First-principles data

Q: What does DFT-LDA give for GaCo₂Ge (space group Fm3̄m) (remark: without LO-TO splitting)?
A: The highest zone-center phonon is 224 cm⁻¹.